{"compound": "BaZnInGa2", "space_group": "Imm2, no. 44", "method": "HSE12s", "computed bandgap energy [eV]": 0.00}
{"compound": "Rh3MnAs4", "space_group": "Pm, no. 6", "method": "PBEsol+DMFT", "largest local d moment surviving at long times in the paramagnet [μB]": 2.557, "largest instantaneous d-shell moment m_inst [μB]": 2.978}
{"compound": "Hf6GeAs2", "space_group": "P-62m", "system": "P-62m order with 42% unlike pairs", "method": "HSE06", "computed bandgap energy [eV]": 0.00}
{"compound": "iron(II) sulfide (FeS)", "space_group": "P-6m2, no. 187", "method": "LDA (VWN)", "remark": "not the ground state", "total magnetic moment per atom [μB per atom]": 1.02}
{"compound": "Ir7Fe2", "space_group": "P-31m, no. 162", "method": "PET-OMat-S (machine-learned potential)", "remark": "not the ground state", "elastic constant C44 [GPa]": 147.2, "Hill-averaged Poisson ratio": 0.021, "longitudinal sound velocity vl (polycrystalline) [km/s]": 4.260, "aggregate shear-wave velocity VS [km/s]": 2.980, "elastic Debye temperature θD [K]": 400.0}
{"compound": "CoIr2In3", "space_group": "P-3m1, no. 164", "method": "HSEsol", "computed bandgap energy [eV]": 0.00}
{"compound": "B2Al2NP3", "space_group": "P3m1, no. 156", "method": "r2SCAN", "remark": "doubtful: the gap is so narrow that the bands may be crossed or inverted", "computed bandgap energy [eV]": 0.05}
{"compound": "Hg3HfSe2Br6", "space_group": "P21/c, no. 14", "system": "applied [100]–[010] shear of +3.38%", "method": "AM05", "CBM effective mass [m_e]": 0.48}
{"compound": "CdBe2HgSe4", "space_group": "I-42m", "method": "PET-OMat-S (machine-learned potential)", "elastic constant C44 [GPa]": 33.85, "Hill-averaged Poisson ratio": 0.298, "longitudinal sound velocity vl (polycrystalline) [km/s]": 3.939, "aggregate shear-wave velocity VS [km/s]": 2.113, "elastic Debye temperature θD [K]": 246.6}
{"compound": "In8N7Sb", "space_group": "P-4m2, no. 115", "method": "LDA", "computed bandgap energy [eV]": 0.00}
{"compound": "Na2MnSnS4", "space_group": "I-4", "system": "on the lattice of Na2MnSnSe4", "method": "PBEsol+DMFT", "largest local d moment surviving at long times in the paramagnet [μB]": 4.739, "largest instantaneous d-shell moment m_inst [μB]": 4.767}
{"compound": "Rb2SiH6", "space_group": "Fm-3m", "method": "PBEsol", "static εr": 5.9}
{"compound": "Cs4Rb4ZnHgBi4", "space_group": "C2/m, no. 12", "system": "at p = 1 GPa", "method": "HSE06", "computed lowest direct band-gap energy E_dir [eV]": 0.973}
{"compound": "URhIn", "space_group": "P-62m, no. 189", "system": "under biaxial strain of +0.5% in the (0001) plane", "method": "HSE06", "density of states N(E) averaged over approximately EF ± 0.2 eV [states/eV per atom]": 0.641, "spin polarization around the Fermi energy [%]": 10.37, "maximum atom-resolved spin moment [μB]": 2.073}
{"compound": "AgCu3Al3", "space_group": "R3m", "method": "SevenNet-l3i5 (machine-learned potential)", "elastic constant C44 [GPa]": 36.38, "Hill-averaged Poisson ratio": 0.374, "longitudinal sound velocity vl (polycrystalline) [km/s]": 5.171, "aggregate shear-wave velocity VS [km/s]": 2.322, "elastic Debye temperature θD [K]": 321.1}
{"compound": "C30H20", "space_group": "P-1, no. 2", "system": "at p = 2 GPa", "method": "LDA", "volume [Å^3/atom]": 8.2}